formula & system & theory & remark & change in transition-state energy due to the inhibitor (inhibited − uninhibited, most favorable site on each) [eV] \\
\hline
amorphous MoO$_{3}$ slab with a surface OH density of 4.1 per nm², modeling the native oxide on molybdenum & reaction Ru(tmm)(CO)3 → Ru(tmm)(CO)2* + CO (Ru(tmm)(CO)3 = tricarbonyl(trimethylenemethane)ruthenium) at a full inhibitor layer of 3-hexyne (bound by hexyne + H* → C6H11*; 2.7 per nm²), less one molecule per cell,, 1.46 nm² cell & optB88-vdW//r²SCAN+rVV10 & not checked against measurements; an unconfirmed saddle; one patch of a glass that a learned potential made & 0.42 \\
a-Al$_{2}$O$_{3}$ slab with 7.2 surface OH per nm² & reaction O-H* + MoF6 → O-MoF5* + HF at a full inhibitor layer of butylphosphonic acid (bound by BuPO3H2 + OH* → PC4H10O3* + H2O; 5.4 per nm²), 1.11 nm² cell & r²SCAN+rVV10 & not checked against measurements; from a constrained structure, not a true saddle; one patch of a glass that a learned potential made; the reference layer relaxed to a lower form; the slab has a lower form & 5.18 \\
disordered RuO2 layer on Ru(0001), with 3.8 OH per nm² (a model of ruthenium's native oxide) & reaction Ru(EtCp)2 → C14H17Ru* + H* (by C-H scission; Ru(EtCp)2 = bis(ethylcyclopentadienyl)ruthenium) at a full inhibitor layer of (dimethylamino)trimethylsilane (bound by SiMe3(NMe2) + H* → SiC3H9* + C2H7N; 2.5 per nm²), 1.57 nm² cell & rev-vdW-DF2//r²SCAN+rVV10 & not checked against measurements; from a constrained structure, not a true saddle; its electronic state is in doubt; one patch of a glass that a learned potential made & 2.40 \\
pristine Cu(111) & reaction Ru(tmm)(CO)3 → Ru(tmm)(CO)2* + CO* (Ru(tmm)(CO)3 = tricarbonyl(trimethylenemethane)ruthenium) at a full inhibitor layer of acetylacetone (enol) (bound by Hacac → C5H7O2* + ½ H2; 2.7 per nm²), less one molecule per cell,, 1.48 nm² cell & r²SCAN+rVV10 & not checked against measurements; an unconfirmed saddle; the inhibitors move aside, over an unknown barrier & 0.01 \\